dimolybdenum nitride (Mo₂N) [No. 60]
functional: DFT (r2SCAN)
bare intraband plasma frequency ħω_p: 3.53 eV
smallest eigenvalue of the unscreened plasma frequency tensor: 2.98 eV
plasmonic figure of merit −ε′/ε″ at 633 nm: 0.04
solar absorptivity of the opaque material: 37 %
fraction of daylight transmitted by a 10-nm-thick film: 18 %
mean imaginary part of the interband dielectric function from 800 to 2500 nm: 58

BaNi₂In [No. 194]
functional: DFT (r2SCAN)
bare intraband plasma frequency ħω_p: 3.94 eV
smallest eigenvalue of the unscreened plasma frequency tensor: 1.76 eV
lowest plasmon energy: 5.17 eV
plasmonic figure of merit −ε′/ε″ at 633 nm: 0.03
solar absorptivity of the opaque material: 45 %
fraction of daylight transmitted by a 10-nm-thick film: 35 %

Ba2GaAl2 [C2/m]
functional: DFT (r2SCAN)
bare intraband plasma frequency ħω_p: 2.06 eV
smallest eigenvalue of the unscreened plasma frequency tensor: 1.16 eV
lowest plasmon energy: 9.99 eV
solar absorptivity of the opaque material: 53 %
fraction of daylight transmitted by a 10-nm-thick film: 35 %
energy width ΔE of the hyperbolic window: 0.00 eV

Sr₃Au₆Ge₂Si [No. 164]
functional: DFT (r2SCAN)
bare intraband plasma frequency ħω_p: 3.57 eV
smallest eigenvalue of the unscreened plasma frequency tensor: 3.12 eV
lowest plasmon energy: 11.40 eV
solar absorptivity of the opaque material: 50 %
fraction of daylight transmitted by a 10-nm-thick film: 26 %
energy width ΔE of the hyperbolic window: 0.00 eV

Ba₂Au₂Ge [No. 12]
functional: DFT (r2SCAN)
bare intraband plasma frequency ħω_p: 2.09 eV
smallest eigenvalue of the unscreened plasma frequency tensor: 1.04 eV
lowest plasmon energy: 2.83 eV
energy width of the transparent range above the plasmon: 0.00 eV
plasmonic figure of merit −ε′/ε″ at 633 nm: 0.25
solar absorptivity of the opaque material: 50 %

Y₅Se₇ [No. 12]
functional: r²SCAN+rVV10
bare intraband plasma frequency ħω_p: 2.04 eV
smallest eigenvalue of the unscreened plasma frequency tensor: 0.93 eV
lowest plasmon energy: 1.08 eV
energy width of the transparent range above the plasmon: 0.11 eV
solar absorptivity of the opaque material: 76 %
fraction of daylight transmitted by a 10-nm-thick film: 85 %

Ti₁₀Ge₃Si₃ [No. 189]
functional: DFT (r2SCAN)
bare intraband plasma frequency ħω_p: 2.39 eV
smallest eigenvalue of the unscreened plasma frequency tensor: 2.11 eV
lowest plasmon energy: 18.40 eV
solar absorptivity of the opaque material: 46 %
fraction of daylight transmitted by a 10-nm-thick film: 24 %
energy width ΔE of the hyperbolic window: 0.00 eV

Nb₄NiAs [No. 124]
functional: DFT (r2SCAN)
bare intraband plasma frequency ħω_p: 2.53 eV
smallest eigenvalue of the unscreened plasma frequency tensor: 2.01 eV
lowest plasmon energy: 20.04 eV
solar absorptivity of the opaque material: 39 %
fraction of daylight transmitted by a 10-nm-thick film: 15 %
energy width ΔE of the hyperbolic window: 0.00 eV